DFT results

[r²SCAN+rVV10] tBuOH adsorbed on bare Mo(110), coverage 0.89 per nm², intact: slab deformation energy = 0.09 eV, adsorbate distortion energy = 0.11 eV, interaction energy of the strained adsorbate and surface in the distortion/interaction analysis = -1.41 eV, adsorption energy contribution from nonlocal vdW correlation = -0.47 eV
[transition-state theory on ωB97M-V//r²SCAN+rVV10] amorphous Si2N2O with 1.7 NH2, 3.4 OH and 3.4 NH per nm², tetrakis(ethylmethylamido)hafnium adsorbed, 1.18 nm² cell (remark: not checked against measurements; crowded by its periodic images; one patch of a glass that a learned potential made; the slab has a lower form): Arrhenius activation energy of molecular desorption at 250 °C = 1.30 eV, log10 k_des (k_des in s⁻¹) for desorption of the intact molecule at 150 °C = 6.9, log10 k_des (k_des in s⁻¹) for desorption of the intact molecule at 250 °C = 9.9, log10 k_des (k_des in s⁻¹) for desorption of the intact molecule at 350 °C = 11.9
[scalar-relativistic r²SCAN] neutral Mg atom interacting with a neutral Ta atom in vacuum, lowest electronic state found, spin-unrestricted: net number of unpaired spins at a separation of 0.6 Å = 3, net number of unpaired spins at a separation of 0.7 Å = 1, net number of unpaired spins at a separation of 0.8 Å = 1, net number of unpaired spins at a separation of 0.9 Å = 1, net number of unpaired spins at a separation of 1 Å = 3, net number of unpaired spins at a separation of 1.1 Å = 5
[transition-state theory on r²SCAN+rVV10] low-k organosilicate glass (SiCOH) with a 1:3 CH3:Si ratio (Si30C10O55H30 supercell), one NO molecule, at one cell's bottleneck, centred 1.8 Å from the nearest atom of the undisturbed glass, closest contact O to H 2.44 Å (remark: not checked against measurements; the glass is a bond-switching model; the search can miss sites where the gas takes an electron or reacts; the top is approximate, as no saddle converged; uncertain by an order of magnitude or more; a real film may be far more permeable): log10 of that cell's dilute-gas permeability in mol/(m s Pa) at 25 °C = -14.3, log10 of that cell's dilute-gas permeability in mol/(m s Pa) at 200 °C = -14.2, log10 of that cell's dilute-gas permeability in mol/(m s Pa) at 400 °C = -14.1
[HISS] interstitial H near the Al2O3/Al0.25Ga0.75N(0001) interface, 4.6 Å into the Al0.25Ga0.75N from interface 1, the Ga face, (0001), of Al0.25Ga0.75N against Al2O3, bonded to 1 N at charge +1, bonded to 1 Al + 2 Ga at charge -1, Fermi level at the VBM of Al0.25Ga0.75N, against H2 molecules (remark: one site in one model; the H stays a proton, with its electrons on the stack's own atoms; not checked against measurements): formation energy for a defect charge of 0 = 2.97 eV
[optB88-vdW//rev-vdW-DF2] *H2O + *O → 2 *OH over IrAl(110) (Al/Ir-terminated) (remark: the same calculation in rev-vdW-DF2 missed its lab check): transition-state energy relative to the separately adsorbed reactants = 0.38 eV
[PBEsol (partly with r²SCAN force constants) + T-matrix and Boltzmann transport] zincite (zinc(II) oxide), N_O, charge -1, no free-carrier scattering, 1e20 defects/cm³, averaged over directions (remark: the same calculation in r2SCAN missed its lab check on dopants that give free carriers; the defect's scattering is probably a little low): phonon thermal conductivity k_ph at room temperature for a Casimir length of 20 nm = 9.94 W/(m·K), phonon thermal conductivity k_ph at room temperature for a Casimir length of 100 nm = 19.7 W/(m·K), phonon thermal conductivity k_ph at room temperature for a Casimir length of 1000 nm = 32.8 W/(m·K)
[r²SCAN ΔSCF on r²SCAN+rVV10 geometries] α-cristobalite SiO2(101) with 2.4 OSiMe3 and 2.4 OH per nm², N atom (in C4H12N2Sn, which has no bond to the surface; bonded to 2 C and Sn; one of 2 alike) of reacted Sn(NMe2)4 (split into C4H12N2Sn (with no bond to the surface), C2H6N (on Si) and C3H9N (with CH3 from the slab, with no bond to the surface)), coverage 0.61 per nm² (remark: its lab check passed, but had no case like this; one of several forms of this termination; other products may be lower): N 1s BE (vs. E_vac of the adsorbate-free surface, one-point calibration to experiment) = 401.88 eV
[r²SCAN+rVV10] Ta(NtBu)(NEt2)3 adsorbed on fluorinated monoclinic ZrO2(-111), with 18.0 F per nm², coverage 0.56 per nm², intact (remark: the surface is metastable, as it has a lower form; a bond of the surface opens): slab deformation energy = 2.42 eV, adsorbate distortion energy = 1.08 eV, interaction energy of the strained adsorbate and surface in the distortion/interaction analysis = -5.16 eV, adsorption energy contribution from nonlocal vdW correlation = -0.80 eV
[ωB97X-D3(BJ)] gaseous S(O)H⁺, singlet, cation of: hydridooxosulfur: ZPE correction = 0.305 eV
[LDA] antipolar orthorhombic (Pbca) ZrO2 with Ge on 9.38% of the cation sites, stress-free, one quasi-random Zr29Ge3O64 cell (remark: not checked against measurements): shortest edge length of the pseudo-cubic unit cell = 4.965 Å, intermediate pseudocubic lattice parameter = 5.020 Å, largest of the three pseudocubic cell lengths = 5.178 Å
[r²SCAN+rVV10 with PBEsol's Born charges and ε∞] 8-formula-unit SrHfO3 perovskite supercell with 4 Ba substituted for Sr, one quasi-random cell, stress-free, space group Pmm2, pseudocubic axes a ≤ b ≤ c, single domain at 0 K and fixed strain (remark: not checked against measurements): effective k value along b over ±1 MV/cm = 36.4, induced dielectric polarization P_ind (E ∥ b, 1 MV/cm) = 3.13 μC/cm², energy stored per unit volume in a 1 MV/cm field parallel to b = 1.57 J/cm³
[RPBE ΔSCF on r²SCAN+rVV10 geometries] bare cubic TaN(100), distorted, O atom (bonded to H and O, and to Ta of the surface) of intact adsorbed H2O2, coverage 0.65 per nm² (remark: not checked against measurements; the thin slab distorts; the surface is metastable, as it has a lower form; the slab is probably too thin, so it may be 0.4 eV off; at best metastable, as a reacted form is lower): O 1s core-level shift (CLS) referenced to gas-phase H2O2 (O bonded to H and O) after addition of the adsorbate-free substrate's work function = -4.04 eV
[HSE06 (relaxed in HSE06)] substitutional fluorine impurity (F_O) in amorphous In-Ga-Zn-O of composition In:Ga:Zn = 3:1:2, at an O site originally bonded to In at 2.09 Å, In at 2.10 Å, In at 2.15 Å (remark: a learned potential made the glass; not checked against measurements; one site in one model; in a larger cell the conduction band may take its electrons; includes a lasting rearrangement of the glass): (+1/-1) level's depth below the conduction band minimum = -0.57 eV
[r2SCAN] symmetric tilt grain boundary in hcp Ru with tilt axis [1-100] and grain boundary plane (11-27) (remark: this method missed its lab check): grain-boundary energy γ_GB = 2.16 J/m², excess volume per unit area = 0.29 Å
[r2SCAN] an O vacancy in amorphous In-Ga-Zn oxide (In:Ga:Zn = 1:1:4), 156-atom sample no. 5 (remark: a learned potential made the glass; not checked against measurements; the RPA puts such levels lower in energy; corrected for the glass's own relaxation): energy separation E_C − E_T for the +2/0 transition between the lowest-energy sites of the two charge states = -0.34 eV
[PBE0-D3(BJ)//ωB97X-D3(BJ)] gas-phase dissociative electron attachment e⁻ + AlMe(OMe)2 → AlMe(OMe)⁻ + OCH3 (remark: not checked against measurements): thermodynamic threshold energy at 0 K = 3.62 eV
[r2SCAN] amorphous Ga-Zn oxide (Ga:Zn = 2:1), O atom (bonded to 1 Ga and 2 Zn at 1.82 to 1.99 Å) (the higher in coupling of 2 such), defect-free, quenched sample 1 (remark: such values missed their lab check; a learned potential made the glass): electric quadrupole coupling constant C_Q of the O-17 nucleus = 4.27 MHz, EFG asymmetry parameter η = 0.48
[RPBE] 4-atom Rh cluster on TiN(111), with a full layer of O in the places of the next N, and H on one O in three, lowest form found, unreacted with the surface (remark: the same calculation in r2SCAN+rVV10 missed its lab check; rests on an intact structure that is metastable against reacting with the surface; an idealized termination): binding energy per atom relative to isolated adatoms (positive = bound) = 1.36 eV, energy cost of splitting off one atom as an isolated adatom = 1.95 eV, formation energy per metal atom (reference: bulk metal) = 2.52 eV, E_b/n relative to isolated gas-phase atoms (positive = bound) = 2.46 eV, fragmentation energy into adsorbed clusters of 2 and 2 atoms = 3.01 eV
[RPBE//rev-vdW-DF2] the reaction AlCl3* → AlCl2* + Cl* on Al-terminated Al3Ti(110): barrier height from the adsorbed reactant to the transition state = 0.25 eV, E_a,app (from the gas-phase reactant) = -0.97 eV
[ωB97M(2)//PBE0-D3(BJ)] gas-phase reaction Mo(NMe2)4 + SiH4 → MoH(NMe2)3 + SiH3(NMe2) (remark: not checked against measurements; a ground state's spin is unsure): reaction enthalpy ΔH_r at T = 298 K = 61.6 kJ mol⁻¹
[DD-RSH-CAM] wurtzite beryllia (P6_3mc, no. 186), Ru_i (remark: a lower state may be missing; less sure for a partly filled d or f shell; the host's gap may be too wide; this method missed its lab check): (+3/+2) level relative to the valence band maximum = 2.93 eV, (+3/+2) level's depth below the conduction band minimum = 8.74 eV, (+2/+1) level relative to the valence band maximum = 6.67 eV, (+2/+1) level's depth below the conduction band minimum = 5.01 eV, (+1/0) level relative to the valence band maximum = 7.54 eV, (+1/0) level's depth below the conduction band minimum = 4.13 eV
[PBEsol] single Cu adatom on the Ta(110) surface whose outermost layer is one-quarter Si (remark: not checked against measurements; the added element's arrangement is assumed): E_d (hopping, easiest direction) = 0.690 eV, surface exchange barrier = 0.672 eV
[transition-state theory with Eckart tunneling on ωB97M-V//ωB97X-D3(BJ)] exchange reaction Rh(CH2CHCH2)3(g) + SiH2Cl2(g) → RhH(CH2CHCH2)2(g) + SiHCl2CH2CHCH2(g) (remark: not checked against measurements; part of the path wasn't followed, so the barrier may be higher): log10 of the high-pressure-limit rate constant (cm³ molecule⁻¹ s⁻¹) at 100 °C = -26.1, log10 of the high-pressure-limit rate constant (cm³ molecule⁻¹ s⁻¹) at 200 °C = -23.9, log10 of the high-pressure-limit rate constant (cm³ molecule⁻¹ s⁻¹) at 300 °C = -22.4, log10 of the high-pressure-limit rate constant (cm³ molecule⁻¹ s⁻¹) at 400 °C = -21.3